crystal, space group, system, method, remark, result, experimental value
corundum (alumina), -, complex of a fluorine substitutional on oxygen and a chlorine substitutional on oxygen (FO–ClO), hybrid DFT (HSE06), the host may rearrange around Cl_O(-1), "Eb (Fermi level at the conduction band minimum, positive means attraction) 1.65 eV", -
titanium gallium oxide Ti6Ga2O, Fm-3m, "(111) face, half a layer of O termination above Ti3Ga, from the bulk band edges", DFT (r2SCAN), -, electron affinity (EA) 4.37 eV, -
bixbyite indium oxide, -, complex of a nitrogen substitutional on oxygen and a germanium substitutional on indium (NO–GeIn), PBE0, the host may rearrange around Ge_In–N_O(+5); Ge_In–N_O(+5) may not be converged, ε(5+/3+) − Ev 0.90 eV, -
barium iridium oxide Ba4Ir3O10, Cmce, "(010) face, O termination above Ba and Ir", DFT (r2SCAN), -, scalar surface stress ½ Tr f (positive if tensile) 0.9 N/m, -
ScTi9N9, P-1, "(010) surface, ending in TiN over TiN, TiN, TiN and ScN", DFT (r2SCAN), -, vacuum work function 3.52 eV, -
Bi6O12Te, R-3, bismuth interstitial (Bi_i), DD-RSH-CAM, -, ε(3+/1+) − Ev 2.54 eV; Ec − ε(3+/1+) 1.60 eV, -
strontium vanadium oxide SrV3O8, C2/m, "(001) face, half a layer of Sr termination above O", r2SCAN+U, -, E_surf 0.69 J/m², -
CdSO4·H2O, P21/c, "fluorine substitutional on oxygen (FO), reduced coordinates (0.28, 0.1, 0.23), position 4e", DD-RSH-CAM, -, ε(1+/1−) − Ev 5.75 eV; Ec − ε(1+/1−) 2.57 eV, -
C2CuK2O6(100), Fdd2, "O termination above KCO, O and Cu, from the bulk band edges", hybrid DFT (HSE06), -, ionization energy 6.68 eV, -
calcium metagermanate wollastonite, P-1, calcium interstitial (Ca_i), r2SCAN with HSE06 band edges, further charges may be stable, ε(2+/0) − Ev 3.73 eV; Ec − ε(2+/0) 1.69 eV, -
rubidium protactinium sulfide RbPaS3, Pm-3m, fluorine substitutional on sulfur (FS), r2SCAN+rVV10 with HSE06 band edges, -, zero-phonon line for hole capture in charge state 0 1.51 eV; lattice relaxation energy for hole capture by the 0 charge state 0.29 eV; mean phonon energy ħω for hole capture at q = 0 50 meV; lower bound to the Huang-Rhys S factor for hole capture at a centre in charge state 0 5.7; classical NMP hole-capture barrier (initial charge state 0) 1.30 eV; photoluminescence peak energy for radiative recombination of a valence-band hole with the defect in charge state 0 1.22 eV, -
Cu2GeS2Se2Zn, Pmn21, "nitrogen substitutional on selenium (NSe), in the growth limit that most favours this defect", r2SCAN with HSE06 band edges, -, formation energy for EF in the middle of the band gap 2.45 eV, -
ZnS, P3m1, "interstitial H, in the growth that favours it most", r2SCAN with HSE06 band edges, -, formation energy for EF in the middle of the band gap 2.10 eV, -
BaCuFTe(102), P4/nmm, "CuF termination above BaTe, from the bulk band edges", DFT (r2SCAN), -, ionization energy 3.66 eV, -
Sr3Y(BO3)3, R-3, "(31-42) surface, ending in O over O, O and BO, from the bulk band edges", hybrid DFT (HSE06), -, ionization energy 6.53 eV, -
molybdenum mononitride (MoN), P63/mmc, dilute solid solution of copper, DFT (r2SCAN), it replaces Mo; with a chemical potential of 0.0 eV for the replaced atom, solution energy relative to the elemental solute 1.07 eV, -
yttrium bismuth oxide YBiO4, C2/c, "(021) face, half a layer of O termination above O, half a layer of O and O", DFT (r2SCAN), -, height of occupied surface states above the valence-band maximum (VBM) 0.47 eV; scalar surface stress ½ Tr f (positive if tensile) 1.2 N/m, -
beta-strontium imide, -, oxygen substitutional on nitrogen (ON), DD-RSH-CAM, -, ε(1+/1−) − Ev 2.87 eV; Ec − ε(1+/1−) 1.24 eV, -
chromium arsenide Cr2As, P4/nmm, "(100) face, Cr2As termination above Cr2As", DFT (r2SCAN), -, scalar surface stress ½ Tr f (positive if tensile) 0.6 N/m, -
cubic aluminum arsenide, -, complex of a vacant arsenic site and a tellurium substitutional on arsenic (VAs–TeAs), hybrid DFT (HSE06), the host may rearrange around Te_As–v_As(-1); Te_As–v_As can rearrange into a lower defect, total magnetic moment in charge state -1 1 Bohr magnetons, -
Ge3OY5(0001), P63/mcm, half a layer of Y2O termination above Y3Ge3, DFT (r2SCAN), -, outward relaxation of surface Y atoms relative to the slab center 0.09 Å; outward relaxation of surface O atoms relative to the slab center -0.70 Å, -
lonsdaleite germanium, -, "germanium interstitial (Ge_i), in the growth limit that most favours this defect", r2SCAN with HSE06 band edges, -, formation energy at the VBM for charge state +2 3.45 eV; formation energy at the VBM for charge state +1 3.73 eV; formation energy at the VBM for charge state -1 4.16 eV, -
magnesium palladium platinum oxide MgPd2PtO6, Cmmm, vacant magnesium site (VMg), r2SCAN with HSE06 band edges, -, ε(0/1−) − Ev 0.01 eV; Ec − ε(0/1−) 0.48 eV; ε(1−/2−) − Ev 0.04 eV; Ec − ε(1−/2−) 0.44 eV, -
Al2O7Si2, C2/c, "fluorine substitutional on oxygen (FO), Wyckoff site 8f, x = 0.21, y = 0.42, z = 0.11, optimal growth conditions for forming this defect", r2SCAN with HSE06 band edges, -, formation energy at the VBM for charge state +1 -2.91 eV; formation energy at the VBM for charge state 0 2.98 eV; formation energy at the VBM for charge state -1 7.66 eV, -
Bi2SSe2, Pnma, "nitrogen substitutional on sulfur (NS), in the growth limit that most favours this defect", r2SCAN+rVV10 with HSE06 band edges, -, formation energy at the VBM for charge state +3 1.54 eV; formation energy at the VBM for charge state +2 1.94 eV; formation energy at the VBM for charge state +1 2.48 eV; formation energy at the VBM for charge state -1 3.59 eV, -
cesium lanthanum sulfate (CsLa(SO4)2), P21/c, "(10-2) face, 2 O termination above O, from the bulk band edges", hybrid DFT (HSE06), -, electron affinity (EA) 1.14 eV, -
sodium gallium oxide Na8Ga2O7, P21/c, "hydrogen in an interstitial position (H_i), in the growth limit that most favours this defect", r2SCAN with HSE06 band edges, -, formation energy at the VBM for charge state +1 -1.73 eV; formation energy at the VBM for charge state -1 4.78 eV, -
PdBe5, F-43m, "(110) surface, ending in PdBe3 over 2 Be", DFT (r2SCAN), -, vacuum work function 4.64 eV, -
HZO (HfZrO4), Pc, "complex of a strontium substitutional on hafnium and a lanthanum substitutional on hafnium (SrHf–LaHf), alloy in an ordered configuration", DFT (r2SCAN), the host may rearrange around La_Hf–Sr_Hf(-1), "Eb (La_Hf^{1-} + Sr_Hf^{0} ⇌ (La_Hf–Sr_Hf)^{1-}, positive means attraction) -0.01 eV", -
monoclinic HfO2, P21/c, Mg on Hf's site next to interstitial Li, DFT (r2SCAN), -, metastable ε(0/1−) − Ev 0.12 eV, -
Ta0.5Mn0.5B2, P6/mmm, random alloy, DFT (r2SCAN), -, "E_mix 10.3 meV atom⁻¹; interaction parameter Ω 0.124 eV per shared site; theoretical density 8.81 g/cm3; deviation from Vegard's law, (V − V_Vegard)/V_Vegard 3.4 %", -
strontium hexaaluminate (SrAl12O19), P63/mmc, -, DFT (r2SCAN), -, theoretical band gap 5.56 eV, "band gap 7.6 eV (magnetoplumbite, approximate)"